Computed values

Task: estimate the r2SCAN result for Cr7Ge (Pm-3, no. 200).
Answer: volume 11.7 Å³ per atom